Simulation summary

Calculations on BaSrMg<sub>4</sub>BiAs<sub>3</sub> (C2/m) (wavelength: 580, thickness: 500, diameter: 5, bias: 0, gap: HSE06, bands: semilocal) with a photodiode's simulation (drift-diffusion, with HSE06's gap and AMSET on r²SCAN's bands) yield a photodiode 3 dB bandwidth of 11.02 GHz, a quantum efficiency η at λ = 580 nm of 98 %, a η × f<sub>3dB</sub> of 10.81 GHz and a saturation photocurrent density of 1448.4 A/cm².
Calculations on Ba3P2S8 (P21/c) with a photodiode's simulation (drift-diffusion, with HSE06's gap and AMSET on r²SCAN's bands) yield a photodiode 3 dB bandwidth of 0.83 GHz, a η × f<sub>3dB</sub> of 0.83 GHz, a saturation photocurrent density of 52.0 A/cm² and a quantum efficiency η at λ = 248 nm of 100 %.
With a photodiode's simulation (drift-diffusion, with HSE06's gap and AMSET on r²SCAN's bands), we obtain for Ca<sub>2</sub>ScIn<sub>2</sub>GaO<sub>8</sub> (Pmc2<sub>1</sub>) (wavelength: 193, thickness: 2000, diameter: 80, bias: 5, gap: HSE06, bands: semilocal) a photodiode 3 dB bandwidth of 6.18 GHz, a quantum efficiency η at λ = 193 nm of 100 %, a η × f<sub>3dB</sub> of 6.18 GHz and a saturation photocurrent density of 771.6 A/cm².
With a photodiode's simulation (drift-diffusion, with HSE06's gap and carriers and r²SCAN's spectrum), we obtain for HgGaAlSiAs<sub>4</sub> (I-4) (wavelength: 940, thickness: 600, diameter: 5, bias: 1.2, gap: HSE06, bands: hse06) a photodiode 3 dB bandwidth of 63.20 GHz, a quantum efficiency η at λ = 940 nm of 79 %, a η × f<sub>3dB</sub> of 49.76 GHz and a saturation photocurrent density of 25148.2 A/cm².
Calculations on monoclinic ZnAs<sub>2</sub> (wavelength: 850, thickness: 600, diameter: 5, bias: 1.2, gap: G0W0, bands: hse06) with a photodiode's simulation (drift-diffusion, with G0W0's gap, HSE06's carriers and r²SCAN's spectrum) yield a photodiode 3 dB bandwidth of 66.39 GHz, a quantum efficiency η at λ = 850 nm of 85 %, a η × f<sub>3dB</sub> of 56.54 GHz and a saturation photocurrent density of 25386.6 A/cm².
Calculations on C-type Tm<sub>2</sub>O<sub>3</sub> (wavelength: 213, thickness: 1200, diameter: 40, bias: 3, gap: HSE06, bands: semilocal, hole mobility: 3.5) with a photodiode's simulation (drift-diffusion from r²SCAN and HSE06, with an input set by hand) (remark: with an input set by hand) yield a photodiode 3 dB bandwidth of 8.70 GHz, a quantum efficiency η at λ = 213 nm of 98 %, a η × f<sub>3dB</sub> of 8.50 GHz and a saturation photocurrent density of 1784.1 A/cm².
Calculations on K3Na3Sc2In4O12 (C2/m) with a photodiode's simulation (drift-diffusion, with HSE06's gap and AMSET on r²SCAN's bands) yield a photodiode 3 dB bandwidth of 6.33 GHz, a η × f<sub>3dB</sub> of 6.33 GHz, a saturation photocurrent density of 509.1 A/cm² and a quantum efficiency η at λ = 248 nm of 100 %.
With a photodiode's simulation (drift-diffusion, with HSE06's gap and carriers and r²SCAN's spectrum), we obtain for BaMg<sub>2</sub>BiSb (Pnma) (wavelength: 980, thickness: 1000, diameter: 20, bias: 1, gap: HSE06, bands: hse06) a photodiode 3 dB bandwidth of 5.59 GHz, a quantum efficiency η at λ = 980 nm of 96 %, a η × f<sub>3dB</sub> of 5.34 GHz and a saturation photocurrent density of 659.0 A/cm².
Calculations on SiS<sub>2</sub> (P4<sub>2</sub>/mcm) (wavelength: 248, thickness: 2000, diameter: 50, bias: 3, gap: HSE06, bands: semilocal, shift: 0.05) with a photodiode's simulation (drift-diffusion from r²SCAN and HSE06, with an input set by hand) (remark: with an input set by hand) yield a photodiode 3 dB bandwidth of 5.08 GHz, a quantum efficiency η at λ = 248 nm of 75 %, a η × f<sub>3dB</sub> of 3.84 GHz and a saturation photocurrent density of 546.4 A/cm².
With a photodiode's simulation (drift-diffusion, with HSE06's gap and AMSET on r²SCAN's bands), we obtain for HfGe<sub>2</sub>N<sub>4</sub> (R-3m) (wavelength: 355, thickness: 2000, diameter: 50, bias: 3, gap: HSE06, bands: semilocal) a photodiode 3 dB bandwidth of 8.86 GHz, a quantum efficiency η at λ = 355 nm of 99 %, a η × f<sub>3dB</sub> of 8.81 GHz and a saturation photocurrent density of 1220.6 A/cm².
With a photodiode's simulation (drift-diffusion, with HSE06's gap and AMSET on r²SCAN's bands), we obtain for MgAl<sub>2</sub>Te<sub>4</sub> (P-42m) (wavelength: 430, thickness: 400, diameter: 20, bias: 0.8, gap: HSE06, bands: semilocal) a photodiode 3 dB bandwidth of 27.33 GHz, a quantum efficiency η at λ = 430 nm of 88 %, a η × f<sub>3dB</sub> of 23.99 GHz and a saturation photocurrent density of 5296.6 A/cm².
Calculations on NaTlCl<sub>2</sub> (R-3m) (wavelength: 193, thickness: 2000, diameter: 80, bias: 5, gap: HSE06, bands: semilocal) with a photodiode's simulation (drift-diffusion, with HSE06's gap and AMSET on r²SCAN's bands) yield a photodiode 3 dB bandwidth of 0.60 GHz, a quantum efficiency η at λ = 193 nm of 100 %, a η × f<sub>3dB</sub> of 0.60 GHz and a saturation photocurrent density of 47.8 A/cm².
Calculations on YScGaSbO<sub>7</sub> (Ima2) (wavelength: 248, thickness: 2000, diameter: 50, bias: 3, gap: HSE06, bands: semilocal) with a photodiode's simulation (drift-diffusion, with HSE06's gap and AMSET on r²SCAN's bands) yield a photodiode 3 dB bandwidth of 1.51 GHz, a quantum efficiency η at λ = 248 nm of 61 %, a η × f<sub>3dB</sub> of 0.92 GHz and a saturation photocurrent density of 738.9 A/cm².
With a photodiode's simulation (drift-diffusion from r²SCAN and HSE06, with an input set by hand), we obtain for Ge<sub>31</sub>Si (I-43m) (wavelength: 940, thickness: 600, diameter: 5, bias: 1.2, gap: HSE06, bands: hse06, electron mobility: 3900, hole mobility: 1900) (remark: with an input set by hand) a photodiode 3 dB bandwidth of 132.40 GHz, a quantum efficiency η at λ = 940 nm of 78 %, a η × f<sub>3dB</sub> of 103.38 GHz and a saturation photocurrent density of 48636.4 A/cm².
With a photodiode's simulation (drift-diffusion, with HSE06's gap and AMSET on r²SCAN's bands), we obtain for TlMg<sub>2</sub>SbO<sub>6</sub> (R-3) a photodiode 3 dB bandwidth of 19.80 GHz, a η × f<sub>3dB</sub> of 19.80 GHz, a saturation photocurrent density of 2129.2 A/cm² and a quantum efficiency η at λ = 266 nm of 100 %.
With a photodiode's simulation (drift-diffusion, with HSE06's gap and AMSET on r²SCAN's bands), we obtain for PbSn<sub>9</sub>O<sub>20</sub> (P2/m) (wavelength: 355, thickness: 2000, diameter: 50, bias: 3, gap: HSE06, bands: semilocal) a photodiode 3 dB bandwidth of 10.32 GHz, a quantum efficiency η at λ = 355 nm of 100 %, a η × f<sub>3dB</sub> of 10.32 GHz and a saturation photocurrent density of 706.9 A/cm².
With a photodiode's simulation (drift-diffusion, with HSE06's gap and carriers and r²SCAN+rVV10's spectrum), we obtain for Cd<sub>4</sub>SnGe<sub>2</sub>SiAs<sub>8</sub> (P2) a photodiode 3 dB bandwidth of 91.17 GHz, a η × f<sub>3dB</sub> of 87.79 GHz, a saturation photocurrent density of 32167.2 A/cm² and a quantum efficiency η at λ = 850 nm of 96 %.
With a photodiode's simulation (drift-diffusion, with HSE06's gap and AMSET on r²SCAN's bands), we obtain for monoclinic SrBiO<sub>3</sub> (remark: for evenly absorbed light, since the calculation absorbs none) a photodiode 3 dB bandwidth of 4.83 GHz and a saturation photocurrent density of 2155.5 A/cm².
Calculations on Ga<sub>6</sub>GeAs<sub>4</sub>Se<sub>5</sub> (Imm2) (wavelength: 580, thickness: 500, diameter: 5, bias: 0, gap: HSE06, bands: semilocal) with a photodiode's simulation (drift-diffusion, with HSE06's gap and AMSET on r²SCAN's bands) yield a photodiode 3 dB bandwidth of 44.40 GHz, a quantum efficiency η at λ = 580 nm of 97 %, a η × f<sub>3dB</sub> of 42.86 GHz and a saturation photocurrent density of 7969.0 A/cm².
Calculations on PbBi<sub>2</sub>S<sub>4</sub> (R-3m) (wavelength: 800, thickness: 800, diameter: 10, bias: 2.8, gap: HSE06, bands: hse06) with a photodiode's simulation (drift-diffusion, with HSE06's gap and carriers and r²SCAN+rVV10's spectrum) yield a photodiode 3 dB bandwidth of 19.08 GHz, a quantum efficiency η at λ = 800 nm of 99 %, a η × f<sub>3dB</sub> of 18.80 GHz and a saturation photocurrent density of 15282.0 A/cm².
With a photodiode's simulation (drift-diffusion, with HSE06's gap and carriers and r²SCAN's spectrum), we obtain for Bi2SnS4 (R-3m) a photodiode 3 dB bandwidth of 4.97 GHz, a η × f<sub>3dB</sub> of 4.97 GHz, a saturation photocurrent density of 2051.8 A/cm² and a quantum efficiency η at λ = 850 nm of 100 %.
Calculations on ullmannite-type IrSbS (wavelength: 355, thickness: 2000, diameter: 80, bias: 5, gap: HSE06, bands: semilocal) with a photodiode's simulation (drift-diffusion, with HSE06's gap and AMSET on r²SCAN's bands) yield a photodiode 3 dB bandwidth of 5.13 GHz, a quantum efficiency η at λ = 355 nm of 100 %, a η × f<sub>3dB</sub> of 5.13 GHz and a saturation photocurrent density of 590.4 A/cm².
Calculations on La<sub>3</sub>In<sub>5</sub>O<sub>12</sub> (Ia-3d) (wavelength: 213, thickness: 1200, diameter: 40, bias: 3, gap: HSE06, bands: semilocal, shift: 0.72) with a photodiode's simulation (drift-diffusion from r²SCAN and HSE06, with an input set by hand) (remark: with an input set by hand) yield a photodiode 3 dB bandwidth of 12.11 GHz, a quantum efficiency η at λ = 213 nm of 100 %, a η × f<sub>3dB</sub> of 12.11 GHz and a saturation photocurrent density of 1995.8 A/cm².